Computed values

formula & space group & theory & result \\
\hline
MgAg2Zn & #123 & r²SCAN & unscreened Drude plasma frequency ħω_p 8.79 eV; smallest principal Drude plasma energy ħω_p 8.72 eV; lowest plasmon energy 8.37 eV; localised surface plasmon Q factor (−ε1/ε2) for 633 nm light 0.98; solar absorptivity of the opaque material 18 %; luminous transmittance T_lum for a 10 nm thin film 26 % \\
NbVGaC & P63mc & r²SCAN & unscreened Drude plasma frequency ħω_p 4.05 eV; smallest principal Drude plasma energy ħω_p 2.78 eV; lowest plasmon energy 18.09 eV; solar absorptivity of the opaque material 47 %; luminous transmittance T_lum for a 10 nm thin film 21 %; hyperbolic bandwidth 0.00 eV \\
YPdAg & #107 & r²SCAN & unscreened Drude plasma frequency ħω_p 4.38 eV; smallest principal Drude plasma energy ħω_p 4.28 eV; lowest plasmon energy 10.40 eV; localised surface plasmon Q factor (−ε1/ε2) for 633 nm light 0.39; solar absorptivity of the opaque material 47 %; luminous transmittance T_lum for a 10 nm thin film 52 % \\
CaAgSn & #187 & r²SCAN & unscreened Drude plasma frequency ħω_p 3.15 eV; smallest principal Drude plasma energy ħω_p 2.21 eV; lowest plasmon energy 12.08 eV; solar absorptivity of the opaque material 48 %; luminous transmittance T_lum for a 10 nm thin film 20 %; hyperbolic bandwidth 0.00 eV \\
YPd3Zn9 & #12 & r²SCAN & unscreened Drude plasma frequency ħω_p 4.51 eV; smallest principal Drude plasma energy ħω_p 4.02 eV; lowest plasmon energy 12.52 eV; localised surface plasmon Q factor (−ε1/ε2) for 633 nm light 1.2; solar absorptivity of the opaque material 27 %; luminous transmittance T_lum for a 10 nm thin film 35 % \\
BaLaB12 & #225 & r²SCAN & unscreened Drude plasma frequency ħω_p 4.08 eV; lowest plasmon energy 1.44 eV; extent of the optically clear region above the plasmon energy 0.53 eV; solar absorptivity of the opaque material 60 %; luminous transmittance T_lum for a 10 nm thin film 63 %; average imaginary part of the interband relative permittivity (800–2500 nm) 3.5 \\
Hf2Mo & #139 & r²SCAN & unscreened Drude plasma frequency ħω_p 4.81 eV; smallest principal Drude plasma energy ħω_p 4.15 eV; lowest plasmon energy 13.62 eV; solar absorptivity of the opaque material 44 %; luminous transmittance T_lum for a 10 nm thin film 30 %; hyperbolic bandwidth 0.00 eV \\
Pt2Zn3In2 & P63/mmc & r²SCAN & unscreened Drude plasma frequency ħω_p 6.25 eV; smallest principal Drude plasma energy ħω_p 5.68 eV; lowest plasmon energy 13.27 eV; localised surface plasmon Q factor (−ε1/ε2) for 633 nm light 1.3; solar absorptivity of the opaque material 28 %; luminous transmittance T_lum for a 10 nm thin film 45 % \\
Sc2AuAl3 & #166 & r²SCAN & unscreened Drude plasma frequency ħω_p 4.82 eV; smallest principal Drude plasma energy ħω_p 4.65 eV; lowest plasmon energy 15.09 eV; localised surface plasmon Q factor (−ε1/ε2) for 633 nm light 0.25; solar absorptivity of the opaque material 41 %; luminous transmittance T_lum for a 10 nm thin film 30 % \\
CaAl & #59 & r²SCAN & unscreened Drude plasma frequency ħω_p 2.14 eV; smallest principal Drude plasma energy ħω_p 1.68 eV; lowest plasmon energy 11.66 eV; localised surface plasmon Q factor (−ε1/ε2) for 633 nm light 0.28; solar absorptivity of the opaque material 41 %; luminous transmittance T_lum for a 10 nm thin film 27 % \\
Sr3Ru2Ge7 & #65 & r²SCAN & unscreened Drude plasma frequency ħω_p 3.61 eV; smallest principal Drude plasma energy ħω_p 2.20 eV; lowest plasmon energy 14.80 eV; localised surface plasmon Q factor (−ε1/ε2) for 633 nm light 0.32; solar absorptivity of the opaque material 42 %; luminous transmittance T_lum for a 10 nm thin film 33 % \\
La3RhPd2Sn3 & #189 & r²SCAN & unscreened Drude plasma frequency ħω_p 2.63 eV; smallest principal Drude plasma energy ħω_p 2.25 eV; lowest plasmon energy 13.07 eV; solar absorptivity of the opaque material 50 %; luminous transmittance T_lum for a 10 nm thin film 24 %; hyperbolic bandwidth 0.00 eV \\
CaIr2GaAs & #129 & r²SCAN & unscreened Drude plasma frequency ħω_p 4.39 eV; smallest principal Drude plasma energy ħω_p 4.20 eV; lowest plasmon energy 18.31 eV; solar absorptivity of the opaque material 44 %; luminous transmittance T_lum for a 10 nm thin film 29 %; hyperbolic bandwidth 0.00 eV \\
ScZrP & #189 & r²SCAN & unscreened Drude plasma frequency ħω_p 2.79 eV; smallest principal Drude plasma energy ħω_p 1.83 eV; lowest plasmon energy 17.79 eV; solar absorptivity of the opaque material 48 %; luminous transmittance T_lum for a 10 nm thin film 21 %; hyperbolic bandwidth 0.00 eV \\
Ca3In2Ga & P-3m1 & r²SCAN & unscreened Drude plasma frequency ħω_p 6.19 eV; lowest plasmon energy 10.85 eV; localised surface plasmon Q factor (−ε1/ε2) for 633 nm light 1.1; solar absorptivity of the opaque material 32 %; luminous transmittance T_lum for a 10 nm thin film 41 %; hyperbolic bandwidth 0.00 eV \\
La2CuGa7 & #99 & r²SCAN & unscreened Drude plasma frequency ħω_p 3.49 eV; smallest principal Drude plasma energy ħω_p 2.38 eV; lowest plasmon energy 13.83 eV; localised surface plasmon Q factor (−ε1/ε2) for 633 nm light 0.13; solar absorptivity of the opaque material 36 %; luminous transmittance T_lum for a 10 nm thin film 17 % \\
La4NiPt3 & #25 & r²SCAN & unscreened Drude plasma frequency ħω_p 4.92 eV; smallest principal Drude plasma energy ħω_p 4.01 eV; lowest plasmon energy 11.35 eV; solar absorptivity of the opaque material 45 %; luminous transmittance T_lum for a 10 nm thin film 29 %; hyperbolic bandwidth 0.00 eV \\
Sr3Ag2 & #148 & r²SCAN & unscreened Drude plasma frequency ħω_p 2.52 eV; smallest principal Drude plasma energy ħω_p 2.32 eV; lowest plasmon energy 4.39 eV; extent of the optically clear region above the plasmon energy 0.00 eV; localised surface plasmon Q factor (−ε1/ε2) for 633 nm light 1.2; solar absorptivity of the opaque material 32 % \\
Nd3TiSb5 & #193 & r2SCAN+rVV10 & unscreened Drude plasma frequency ħω_p 3.31 eV; smallest principal Drude plasma energy ħω_p 2.16 eV; lowest plasmon energy 15.15 eV; solar absorptivity of the opaque material 48 %; luminous transmittance T_lum for a 10 nm thin film 24 %; hyperbolic bandwidth 0.00 eV \\
Cu2PS4 & #121 & r²SCAN & unscreened Drude plasma frequency ħω_p 1.99 eV; smallest principal Drude plasma energy ħω_p 1.76 eV; lowest plasmon energy 1.18 eV; extent of the optically clear region above the plasmon energy 0.00 eV; solar absorptivity of the opaque material 78 %; luminous transmittance T_lum for a 10 nm thin film 88 % \\
ZrTiRh2 & #123 & r²SCAN & unscreened Drude plasma frequency ħω_p 4.82 eV; smallest principal Drude plasma energy ħω_p 4.73 eV; lowest plasmon energy 11.72 eV; localised surface plasmon Q factor (−ε1/ε2) for 633 nm light 0.08; solar absorptivity of the opaque material 41 %; luminous transmittance T_lum for a 10 nm thin film 23 % \\
ScZr5N6 & #12 & r²SCAN & unscreened Drude plasma frequency ħω_p 6.59 eV; smallest principal Drude plasma energy ħω_p 5.99 eV; lowest plasmon energy 2.97 eV; extent of the optically clear region above the plasmon energy 0.23 eV; localised surface plasmon Q factor (−ε1/ε2) for 633 nm light 8.5; solar absorptivity of the opaque material 14 % \\
LaNiZn & #62 & r²SCAN & unscreened Drude plasma frequency ħω_p 3.71 eV; smallest principal Drude plasma energy ħω_p 2.76 eV; lowest plasmon energy 12.51 eV; localised surface plasmon Q factor (−ε1/ε2) for 633 nm light 0.10; solar absorptivity of the opaque material 38 %; luminous transmittance T_lum for a 10 nm thin film 22 % \\
LuAu2 & I4/mmm & r²SCAN & unscreened Drude plasma frequency ħω_p 5.22 eV; lowest plasmon energy 11.25 eV; solar absorptivity of the opaque material 47 %; luminous transmittance T_lum for a 10 nm thin film 22 %; hyperbolic bandwidth 0.00 eV; average imaginary part of the interband relative permittivity (800–2500 nm) 10 \\